Calculated properties

Within harmonic transition-state theory on rev-vdW-DF2, the decomposition of adsorbed MoO₂Cl₂ to adsorbed MoO₂Cl and adsorbed Cl on silicon-terminated tetragonal MoSi₂(112) with 16.9 extra silicon atoms preadsorbed per square nanometer (1.24 nm² of surface per periodic cell) (remark: this method missed its lab check on clean surfaces' barriers; the surface itself rearranges; the layer rearranges into a lower form than its reference; the layer has a lower arrangement that the search missed; counts from the reactant's rearranged layer; may be too fast, as any rise to the separated fragments isn't counted) is found to have a log10 of the forward rate coefficient in s⁻¹ at 200 °C of 9.1, a log10 of the forward rate coefficient in s⁻¹ at 300 °C of 9.7 and a log10 of the forward rate coefficient in s⁻¹ at 400 °C of 10.1.
A Si dangling bond (backed by three Si, a centre of the Pb family) with N in place of the Si near the interface of SiO₂/Si(001) (model 3) (depth in Si = 0.9 Å, relative to interface 1) was studied in HISS (remark: one site in one model; shallow levels aren't counted), where its most stable charge state over the full Si bandgap equals 0.00 e.
Within rev-vdW-DF2, the reaction MoO(NH)* → MoO* + NH* on Mo/N-terminated β-Mo2N(001) is found to have a dTS(Mo-N), breaking bond of 2.84 angstrom, a magnitude of the TS imaginary frequency with the slab atoms held fixed of 90 cm⁻¹, a q_ads(TS), net Bader charge of -1.18 e and a ZPE correction to the forward barrier of -0.03 eV.
A free-standing 0.43 nm diameter [110] nanowire of TaAs [I41md] (4 atoms per repeat, as Ta2As2) was studied in r2SCAN meta-GGA (remark: magnetic here, unlike the bulk, perhaps spuriously), where its largest atomic moment, m_max equals 0.87 μ_B, its algebraically smallest magnetic moment on any atom (largest moment defined as positive) equals -0.56 μ_B and its summed site magnetic moments Σm_i per 4-atom cell equals 0.28 μ_B.
Within scalar-relativistic CCSD(T), an isolated pair of neutral Rh and Lu atoms (lowest electronic state found, relative to the separate atoms) (remark: not checked against measurements; less sure, as one determinant describes the pair poorly) is found to have an energy relative to the separated atoms at R = 0.9 Å of 354.7 eV, an energy relative to the separated atoms at R = 1 Å of 209.3 eV, an energy relative to the separated atoms at R = 1.1 Å of 124.8 eV, an energy relative to the separated atoms at R = 1.2 Å of 74.37 eV, an energy relative to the separated atoms at R = 1.3 Å of 43.49 eV and an energy relative to the separated atoms at R = 1.4 Å of 24.30 eV.
Within LDA on r²SCAN geometries, the intrinsic stacking fault (ISF) on (111) in cadmium(II) selenide [F-43m, cubic] is found to have a −eΔφ across the fault, going toward the cation face (φ = electrostatic potential) of 0.039 eV.
A C atom (bonded to 3 H and Si; one of 6 alike) of gaseous bis(trimethylsilyl)selenium (Se(SiMe3)2) (isolated molecule) was studied in r²SCAN ΔSCF on r²SCAN+rVV10 geometries (remark: its lab check passed, but lacked some of these elements), where its C 1s BE (vs. E_vac, one-point calibration to experiment) equals 289.73 eV, its C 1s CLS relative to C coordinated to 4 H in an isolated CH₄ molecule equals -1.11 eV, its initial-state C 1s chemical shift referenced to C bonded to 4 H atoms in the free CH₄ molecule equals -0.04 eV and its final-state relaxation contribution to the C 1s chemical shift from carbon bonded to 4 hydrogen atoms in the free CH₄ molecule equals -1.07 eV.
the gas-phase reaction TaCl4(OEt) → TaCl4 + OEt was studied in a collision-limit estimate on ωB97M-V//PBE0-D3(BJ) (remark: not checked against measurements; unsure, as CCSD(T) disagrees), where its upper-bound log10 k(p→∞) at 200 °C, with k in s⁻¹ equals -22.2, its upper-bound log10 k(p→∞) at 300 °C, with k in s⁻¹ equals -14.9 and its upper-bound log10 k(p→∞) at 400 °C, with k in s⁻¹ equals -9.8.
Cl on O's site next to Li on Ga's site in beta-Ga2O3 [C2/m] (in its lowest form at each charge) was studied in r2SCAN meta-GGA (remark: not checked against measurements), where its relaxation volume (charge state -1, electron reservoir at the VBM) equals 8.1 Å³, its trace of the relaxation volume tensor for q = -1, EF at the CBM equals 0.9 Å³, its formation energy shift per percent of tensile biaxial (001) strain, q = -1, at EF = EV equals -113 meV/% and its first derivative of the defect formation energy with respect to tensile strain, [100] uniaxial stress, q = -1, Fermi level pinned at the top of the valence band equals -14 meV/%.
Within ωB97M-V//r²SCAN+rVV10, the reaction N-H* + MoO2Br2 → N-MoO2Br* + HBr on AlN(0001) fully covered by NH₂ and NH₃ in a 3:1 ratio, one per top Al site (cell footprint 1.00 nm²) (remark: not checked against measurements; the adsorbed by-product has given its proton to another atom; the polar slab has an unscreened field) is found to have an adsorbed-product state energy with respect to the isolated reactants of -0.38 eV and a desorption energy of the gaseous by-product of 0.60 eV.
the reaction IrCp(CO)2* → Ir(CO)2* + (Cp)* on Al/Ir-terminated IrAl(110) was studied in harmonic transition-state theory on r²SCAN+rVV10//rev-vdW-DF2 (remark: the same calculation in rev-vdW-DF2 missed its lab check on barriers; DFT didn't follow the whole path), where its log10 of the forward rate coefficient in s⁻¹ at 200 °C equals 7.5, its log10 of the forward rate coefficient in s⁻¹ at 300 °C equals 8.5, its log10 of the forward rate coefficient in s⁻¹ at 400 °C equals 9.2, its log10 kb (s⁻¹ per site, unit coverages) at 300 °C equals 6.8 and its base-10 logarithm of the reactive sticking coefficient at 300 °C equals 0.0.
Within HSE06 on r²SCAN geometries, a Ga atom (neighbours O at 1.81, 1.82 and 1.90 Å; nearest metal Zn at 2.72 Å; 1.73 Å from the defect) with the most spin in its sphere at an O vacancy holding one H (charge 0; as H on metal; the missing O was bonded to 2 Ga and 2 Zn; nearest metals Ga at 1.6 Å, Ga at 1.7 Å, Zn at 2.1 Å, Zn at 2.4 Å and Zn at 2.9 Å) in amorphous GaZnO_x (Ga/Zn = 1/1) (remark: a learned potential made the glass; this form is never the stable one in HSE06) is found to have an integrated s spin density within the atom's PAW sphere of 0.043 electrons, a np↑ − np↓ within the atomic PAW sphere of 0.055 electrons and a d contribution to the atomic spin moment inside the PAW sphere of 0.013 electrons.
A Se substitutional on O (Se_O) in low quartz (silicon(IV) oxide) was studied in G0W0@r²SCAN + r²SCAN relaxation energies (remark: the host's gap may be too narrow; the carriers probably lie mostly on the host's atoms; not converged with the cell's size; not checked against measurements), where its trap level Et − Ev (+1/0) equals 3.21 eV.
Within r2SCAN meta-GGA, a S substitutional on O (S_O) in monoclinic hafnium(IV) oxide (on O bonded to 3 Hf at 2.08 Å on average, magnetization 1 μB per cell at charge +1 and 0 μB per cell at charge 0) (remark: it has rearranged away from the named sites; one charge is never the lowest (negative U); this method missed its lab check) is found to have a trap level Et − Ev (+1/0) of 0.88 eV and a trap depth Ec − Et (+1/0) of 3.71 eV.
Within transition-state theory on r²SCAN+rVV10, a single Rh adatom on 2 ML pseudomorphic Cu/Rh(111) (remark: not checked against measurements; the program warned about an electronic state; the slab's magnetism may be an artefact; the added element's arrangement is assumed; the prefactor is assumed, and may be tenfold off; only a scale, as the barrier is under 3 kT) is found to have a site-to-site jump frequency per path along the easiest direction at 250 °C of 8e+11 s⁻¹ and a site-to-site jump frequency per path along the easiest direction at 400 °C of 1.8e+12 s⁻¹.
Sr₂HfO₄ (Ruddlesden-Popper) (Pbca, epitaxial (001) film, biaxial strain -2%) was studied in r²SCAN+rVV10 (remark: not checked against measurements), where its effective coordination number of Hf equals 6, its maximum hafnium offset with respect to its site in the ideal structure equals 0.00 angstrom and its maximum oxygen offset with respect to its site in the ideal structure equals 0.40 angstrom.